Calculated properties

Task: estimate the optB88-vdW//r2SCAN+rVV10 result for H2 adsorbed on amorphous HfO2 with 6.7 OH per nm², carrying the product of O-H* + CoCp2 → O-Co(C5H5)* + CpH (1.19 nm² cell) (remark: not checked against measurements; one patch of a glass that a learned potential made; the precursor's own reaction is doubtful; the reference surface relaxed to a lower form).
Answer: E_ads of the molecule (negative = bound) -0.09 eV

Q: What does rev-vdW-DF2//r2SCAN+rVV10 give for RuO4 adsorbed on a full inhibitor layer of butyl(dimethylamino)dimethylsilane (bound by SiMe2(nBu)(NMe2) → SiC8H20N* + ½ H2; 1.3 per nm²), less one molecule per cell, on clean Cu(111) (supercell area of 1.48 nm²) (remark: not checked against measurements; a better pose may have been missed)?
A: The E_ads of the molecule (negative = bound) is -2.80 eV.

Q: What does optB88-vdW//r2SCAN+rVV10 give for H2 adsorbed on hydroxylated monoclinic ZrO2(-111), with 4.5 bridging OH per nm², carrying the product of Ru(chd)(CO)3 → Ru(chd)(CO)2* + CO (1.33 nm² cell) (remark: not checked against measurements)?
A: The E_ads of the molecule (negative = bound) is -0.13 eV.

Q: What does r2SCAN+rVV10 give for HfCl4 adsorbed on a full inhibitor layer of butanethiol (bound by BuSH → C4H9S* + ½ H2; 5.7 per nm²) on O-precovered Ru(0001) (θ = 0.25 ML, hcp hollows, 2×2 structure) (supercell area of 1.76 nm²) (remark: not checked against measurements)?
A: The E_ads of the molecule (negative = bound) is -0.36 eV.

Task: estimate the HSE06-D3(BJ)//r2SCAN+rVV10 result for tricarbonyl(trimethylenemethane)ruthenium adsorbed on a full inhibitor layer of butanethiol (bound by BuSH + OH* → C4H9S* + H2O; 5.8 per nm²), less one molecule per cell, on hexagonal-phase La2O3(0001) hydroxylated to 10.0 OH groups/nm² (supercell area of 1.20 nm²) (remark: not checked against measurements; the slab has a lower form; the surface has many forms, and lower ones may exist).
Answer: E_ads of the molecule (negative = bound) -0.63 eV

Q: What does rev-vdW-DF2//r2SCAN+rVV10 give for MoCl5 adsorbed on a full inhibitor layer of phenol (bound by phenol → C6H5O* + H*; 1.7 per nm²), less one molecule per cell, on non-crystalline Si3N4 with 4.3 surface NH2 and 4.3 surface NH per square nanometer (supercell area of 1.16 nm²) (remark: not checked against measurements; its electronic state is in doubt; one patch of a glass that a learned potential made; the slab has a lower form)?
A: The E_ads of the molecule (negative = bound) is -1.41 eV.

Q: What does rev-vdW-DF2//r2SCAN+rVV10 give for MoCl5 adsorbed on a full inhibitor layer of aniline (bound by aniline → C6H6N* + ½ H2; 2.4 per nm²) on bare Ta(110) (1.23 nm² cell) (remark: not checked against measurements; the adsorbed precursor is ionized, so this holds only at about one per cell)?
A: The E_ads of the molecule (negative = bound) is -2.01 eV.

Q: What does r2SCAN+rVV10 give for tricarbonyl(2,3-dimethylbutadiene)ruthenium adsorbed on Si0.5Ge0.5(100)-(2×1), with one H on each dimer atom (1.22 nm² cell) (remark: not checked against measurements; one random arrangement of the alloy)?
A: The E_ads of the molecule (negative = bound) is -0.57 eV.

Q: What does r2SCAN+rVV10 give for (cyclopentadienyl)tris(dimethylamido)hafnium adsorbed on a full inhibitor layer of (dimethylamino)dimethyl(octyl)silane (bound by SiMe2(nOct)(NMe2) → SiC11H26N* + CH3*; 1.3 per nm²) on clean W(110) (supercell area of 1.48 nm²) (remark: not checked against measurements)?
A: The E_ads of the molecule (negative = bound) is -0.96 eV.

Q: What does ωB97M-V//r2SCAN+rVV10 give for HfCl4 adsorbed on a full inhibitor layer of butylphosphonic acid (bound by BuPO3H2 + OH* → PC4H10O3* + H2O; 1.4 per nm²) on a-WO3 surface (4.1 OH nm⁻²) representing the native oxide of tungsten (supercell area of 1.46 nm²) (remark: not checked against measurements; one patch of a glass that a learned potential made; the adsorbed precursor has a lower state, perhaps behind a barrier)?
A: The E_ads of the molecule (negative = bound) is -1.24 eV.

Task: estimate the HSE06-D3(BJ)//r2SCAN+rVV10 result for tricarbonyl(trimethylenemethane)ruthenium adsorbed on Si(100)-(2×1):OH,H (one pair per dimer, OH confined to one side of the dimer row) (supercell area of 1.18 nm²) (remark: not checked against measurements).
Answer: E_ads of the molecule (negative = bound) -0.62 eV

Task: estimate the r2SCAN+rVV10 result for N2H4 adsorbed on a full inhibitor layer of acetic acid (bound by AcOH + OH* → C2H3O2* + H2O; 0.7 per nm²) on methyl-terminated amorphous SiO2 with residual OH (2.8 Si-CH3 and 1.4 OH per nm²), a model of SiOCH (supercell area of 1.45 nm²) (remark: this method missed its lab check on layers' densities and losses; one patch of a glass that a learned potential made; the slab may have a lower form).
Answer: E_ads of the molecule (negative = bound) -0.57 eV

Q: What does optB88-vdW//r2SCAN+rVV10 give for Mo(CO)6 adsorbed on a full inhibitor layer of benzotriazole (bound by benzotriazole → C6H4N3* + ½ H2; 5.0 per nm²) on TiN (100), bare (supercell area of 1.78 nm²) (remark: not checked against measurements)?
A: The E_ads of the molecule (negative = bound) is -0.50 eV.

Q: What does optB88-vdW//r2SCAN+rVV10 give for MoO2Br2 adsorbed on disordered RuO2/Ru(0001) with 3.8 OH nm⁻², a stand-in for ruthenium's native oxide (supercell area of 1.57 nm²) (remark: not checked against measurements; includes a change of the surface's moments; its electronic state is in doubt; one patch of a glass that a learned potential made; the adsorbed molecule has a nearly broken bond)?
A: The E_ads of the molecule (negative = bound) is -1.98 eV.

Task: estimate the r2SCAN+rVV10 result for tetrakis(ethylmethylamido)hafnium adsorbed on uncovered cubic TaN(100) in a distorted form (supercell area of 1.54 nm²) (remark: not checked against measurements; a structure isn't fully relaxed; the ideal slab's distortion is peculiar to this cell).
Answer: E_ads of the molecule (negative = bound) -3.87 eV

Task: estimate the RPBE//r2SCAN+rVV10 result for bis(2,4-dimethylpentadienyl)ruthenium adsorbed on bare Co(0001) (1.47 nm² cell) (remark: not checked against measurements; a lower, reacted state exists).
Answer: E_ads of the molecule (negative = bound) 0.93 eV

Task: estimate the r2SCAN+rVV10 result for tetrakis(dimethylamido)hafnium adsorbed on a full inhibitor layer of aniline (bound by aniline → C6H6N* + H*; 3.6 per nm²) on bare CoSi2(111) slab with a Si-Co-Si top trilayer (supercell area of 1.10 nm²) (remark: not checked against measurements).
Answer: E_ads of the molecule (negative = bound) -0.76 eV

Q: What does optB88-vdW//r2SCAN+rVV10 give for H2 adsorbed on Cu2O(100) with 5.6 bridging OH per nm² (a model of copper's native oxide), carrying the product of O-H* + RuCpEt(CO)2 → O-RuEt(CO)2* + CpH (supercell area of 1.43 nm²) (remark: not checked against measurements; the precursor's own reaction is doubtful)?
A: The E_ads of the molecule (negative = bound) is -0.08 eV.

Task: estimate the rev-vdW-DF2//r2SCAN+rVV10 result for tetrakis(dimethylamido)hafnium adsorbed on a full inhibitor layer of acetylacetone (enol) (bound by Hacac + OH* → C5H7O2* + H2O; 2.8 per nm²), less one molecule per cell, on (0001) surface of wurtzite CoO bearing 5.7 bridging OH groups per square nanometre, representing cobalt native oxide (supercell area of 1.40 nm²) (remark: not checked against measurements; it binds more strongly between the inhibitors; this method nearly closes the oxide's gap).
Answer: E_ads of the molecule (negative = bound) -0.68 eV

Q: What does r2SCAN+rVV10 give for bis(ethylcyclopentadienyl)ruthenium adsorbed on a full inhibitor layer of ethanol (bound by EtOH + OH* → C2H5O* + H2O; 3.4 per nm²) on native oxide of molybdenum, modeled as amorphous MoO3 with 4.1 OH per nm² (supercell area of 1.46 nm²) (remark: not checked against measurements; its electronic state is in doubt; one patch of a glass that a learned potential made)?
A: The E_ads of the molecule (negative = bound) is -1.06 eV.

Task: estimate the r2SCAN+rVV10 result for tricarbonyl(trimethylenemethane)ruthenium adsorbed on a full inhibitor layer of (dimethylamino)trimethylsilane (bound by SiMe3(NMe2) → SiC4H12N* + CH3*; 1.1 per nm²) on clean tungsten-terminated WC(0001) (supercell area of 0.88 nm²) (remark: not checked against measurements).
Answer: E_ads of the molecule (negative = bound) -3.58 eV

Task: estimate the rev-vdW-DF2//r2SCAN+rVV10 result for HfCl4 adsorbed on a full inhibitor layer of butanethiol (bound by BuSH + OH* → C4H9S* + H2O; 5.5 per nm²), less one molecule per cell, on wurtzite ZnO(0001) surface hydroxylated with 5.6 OH/nm² at bridging sites (supercell area of 1.44 nm²) (remark: not checked against measurements; includes a rearrangement of the surface; the polar slab has an unscreened field).
Answer: E_ads of the molecule (negative = bound) -0.36 eV

Q: What does ωB97M-V//r2SCAN+rVV10 give for tricarbonyl(2,3-dimethylbutadiene)ruthenium adsorbed on amorphous Al2O3 slab terminated by 7.2 F per nm² (supercell area of 1.11 nm²) (remark: not checked against measurements; one patch of a glass that a learned potential made; the slab has a lower form)?
A: The E_ads of the molecule (negative = bound) is -1.17 eV.

Task: estimate the rev-vdW-DF2//r2SCAN+rVV10 result for tetrakis(dimethylamido)hafnium adsorbed on a full inhibitor layer of butanethiol (bound by BuSH → C4H9S* + H*; 4.4 per nm²), less one molecule per cell, on bare NiSi(010), in the setting Pnma, whose b is the shortest axis (1.13 nm² cell) (remark: not checked against measurements; crowded by its periodic images; the reference layer relaxed to a lower form; the slab has a lower form).
Answer: E_ads of the molecule (negative = bound) -0.57 eV